Relaxed structures from a DFT study of the gas-phase ligand exchange Ta(CH3)2Br3 + Al(CH3)3 → Ta(CH3)3Br2 + Al(CH3)2Br

They can include metastable forms and fragments. Learned potentials proposed many of the starting structures.

A free molecule (3 Br, 2 C, 6 H and 1 Ta atoms, singlet), relaxed in ωB97X-D3(BJ):
12
pbc="F F F"
Ta 0.603 -0.06 -0.334
Br 1.065 2.188 0.566
Br 2.717 -0.277 -1.507
Br -0.271 -2.266 -1.008
C 0.387 -0.712 1.69
H 0.558 -1.793 1.794
H 1.04 -0.159 2.38
H -0.664 -0.501 1.964
C -1.115 0.788 -1.285
H -1.925 0.752 -0.531
H -1.434 0.202 -2.158
H -0.959 1.838 -1.571

A free molecule (2 Br, 3 C, 9 H and 1 Ta atoms, singlet), relaxed in ωB97X-D3(BJ):
15
pbc="F F F"
Ta -0.016 -0.063 0.057
Br -0.462 -1.866 1.683
Br 0.444 1.748 -1.577
C -1.609 -0.708 -1.218
H -1.193 -0.951 -2.211
H -2.148 -1.583 -0.829
H -2.321 0.125 -1.353
C -0.377 1.455 1.524
H 0.534 2.069 1.633
H -0.657 1.05 2.507
H -1.182 2.119 1.163
C 1.976 -0.769 -0.286
H 2.69 0.031 -0.024
H 2.22 -1.672 0.293
H 2.101 -0.984 -1.361

The products' complex (1 Al, 3 Br, 5 C, 15 H and 1 Ta atoms, singlet), relaxed in ωB97X-D3(BJ):
25
pbc="F F F"
Ta -1.207 -1.226 0.028
Br -0.079 0.788 1.413
Br 0.686 -0.51 -1.983
Br -2.171 -3.023 -1.286
C -2.49 -1.513 1.72
H -2.372 -2.551 2.078
H -2.308 -0.829 2.561
H -3.538 -1.396 1.391
C -2.084 0.467 -0.956
H -2.922 0.706 -0.27
H -2.513 0.083 -1.898
H -1.523 1.382 -1.164
Al 1.46 1.209 -0.481
C 3.242 0.761 0.157
H 3.973 0.839 -0.666
H 3.562 1.465 0.945
H 3.324 -0.256 0.571
C 0.62 -2.158 0.655
H 0.355 -2.485 1.681
H 1.573 -1.622 0.687
H 0.733 -3.06 0.028
C 0.981 2.956 -1.191
H 1.569 3.173 -2.1
H -0.082 3.051 -1.46
H 1.209 3.749 -0.458

An intermediate (1 Al, 3 Br, 5 C, 15 H and 1 Ta atoms, singlet), relaxed in ωB97X-D3(BJ):
25
pbc="F F F"
Ta -0.557 -0.542 1.116
Br -2.439 -1.313 -0.265
Br 1.146 -1.834 -0.638
Br 1.222 0.792 2.163
C -1.974 0.002 2.637
H -2.542 0.899 2.335
H -1.474 0.212 3.594
H -2.701 -0.814 2.779
C 0.005 -2.34 2.15
H -0.403 -2.258 3.173
H 1.088 -2.511 2.215
H -0.458 -3.211 1.658
Al 0.927 0.337 -1.595
C 2.622 1.273 -1.373
H 2.555 2.327 -1.696
H 2.983 1.265 -0.332
H 3.401 0.797 -1.994
C 0.007 0.163 -3.304
H 0.645 -0.348 -4.044
H -0.922 -0.424 -3.208
H -0.26 1.146 -3.73
C -0.569 1.298 -0.405
H -1.321 1.315 -1.206
H 0.127 2.148 -0.537
H -1.109 1.621 0.508

The reactants' complex (1 Al, 3 Br, 5 C, 15 H and 1 Ta atoms, singlet), relaxed in ωB97X-D3(BJ):
25
pbc="F F F"
Ta 1.117 -1.197 -2.101
Br 1.558 0.777 -0.583
Br 3.322 -1.037 -3.086
Br 0.352 -3.122 -3.397
C 0.779 -2.291 -0.311
H 0.816 -3.378 -0.466
H 1.491 -2 0.475
H -0.234 -2.015 0.036
C -0.505 -0.064 -2.878
H -1.349 -0.236 -2.185
H -0.799 -0.397 -3.883
H -0.287 1.013 -2.887
Al -0.299 1.015 1.422
C 0.08 2.924 1.673
H 1.129 3.11 1.96
H -0.128 3.519 0.768
H -0.549 3.34 2.481
C 0.478 -0.265 2.696
H 0.155 -1.308 2.545
H 0.176 0.017 3.721
H 1.582 -0.249 2.684
C -1.946 0.526 0.459
H -2.802 0.665 1.146
H -2.139 1.177 -0.411
H -1.999 -0.523 0.121
